DFT results

Hg2Se6Tl3U [C2/m, No. 12]
functional: r²SCAN+rVV10
average Bader volume of Tl: 30.1 Å3
average Bader volume of Hg: 24.7 Å3
average Bader volume of U: 20.0 Å3
average Bader volume of Se: 30.6 Å3

AuNbTiZn [Pmmm, No. 47]
functional: r²SCAN
formation enthalpy: -0.25 eV/atom

Ga3IrZr3 [Cmcm, No. 63]
functional: r²SCAN
bare conduction-electron plasma energy Ep: 3.45 eV
lowest bare plasma energy over all polarisations: 2.87 eV
ħω of the lowest plasmon: 16.80 eV
quasi-static Q_LSPR (−ε1/ε2) at 633 nm: 0.12
solar absorptance of an opaque sample: 44 %
fraction of daylight transmitted by a 10-nm-thick film: 29 %

SrMo2Si2C [P4/mmm]
functional: r²SCAN
bare conduction-electron plasma energy Ep: 3.60 eV
lowest bare plasma energy over all polarisations: 2.41 eV
ħω of the lowest plasmon: 17.11 eV
solar absorptance of an opaque sample: 47 %
fraction of daylight transmitted by a 10-nm-thick film: 22 %
spectral extent of optical hyperbolicity: 0.00 eV